PET-OMAD-S (machine-learned potential) predicts that LiAlS2 (space group P-4m2) has a V/N of 19 A^3/atom.

r²SCAN+SOC predicts that orthorhombic In₂Sc₂LuN₅ (space group Imm2, no. 44) (remark: doubtful: it includes the strain energy of another functional's geometry) has a heat of formation of -1.2 eV per atom.

DD-r²SCANH gives tetragonal HgCs₂SiSe₄ (space group I-4, no. 82) (in the unit cell of Cs₂HgGeSe₄) a calculated minimum direct band gap of 2.835 eV.

r²SCAN predicts that A15 trichromium silicide (-3% isotropic strain within the (111) plane) (remark: doubtful) has a total energy per atom referenced to zero strain of 35.73 meV/atom.

GLLB-SC predicts that InAl2As3 (space group Imm2) has a directional harmonic mean hole mass ⟨1/mh*⟩⁻¹ of 0.254 m_0.

HSE06 gives monoclinic Al₃CuTi₂ (space group Pm, no. 6) a heat of formation of -0.3 eV per atom.

SevenNet-0 (machine-learned potential) predicts that hexagonal Zr₂N₂Te (space group P6₃/mmc, no. 194) (under 5 GPa pressure) (remark: without LO-TO splitting) has a highest-frequency Γ mode without LO–TO splitting of 483 1/cm.

r²SCAN gives tetragonal HgK₂SiSe₄ (space group I-42m, no. 121) a calculated minimum direct band gap of 2.312 eV.

GLLB-SC predicts that orthorhombic ZnHgBeSe₃ (space group Imm2, no. 44) has a directional harmonic mean hole mass ⟨1/mh*⟩⁻¹ of 0.255 m_0.

PET-MAD-S 1.6+D3(BJ) (machine-learned potential) predicts that monoclinic InFrS₂ (space group C2/c, no. 15) (remark: without LO-TO splitting) has a highest-frequency Γ mode without LO–TO splitting of 347 1/cm.

HLE16 gives tetragonal HfBa₂S₄ (space group I4/mmm, no. 139) a calculated minimum direct band gap of 1.305 eV.

HSE06 gives orthorhombic Mo₂TaSi₆ (space group C222, no. 21) a near-Fermi-level density of states (DOS, window half-width ≈ 0.2 eV) of 0.228 states/eV per atom.

PBEsol gives monoclinic ZnCd₅Te₃SSe₂ (space group Cm, no. 8) a calculated E_gap of 0.4 eV.

HSE06 predicts that triclinic Ga₂ZnSTe₃ (space group P1, no. 1) has a calculated E_gap of 1.9 eV.

In experiments on SnS2 (α), the density is 4.5 g/cm³. r²SCAN predicts that SnS2 (space group Fd-3m) has a ρ of 4.274 g/cm3, a mean nearest-neighbour distance of 2.578 Å, a lattice parameter a of 10.44 Å and an average of the 6 shortest interatomic distances from the Sn site of 2.578 Å.

HSE06 predicts that rhombohedral MnGe₄SSe₄ (space group R3m, no. 160) (remark: not the ground state) has an effective mass of electrons of 0.36 m_0.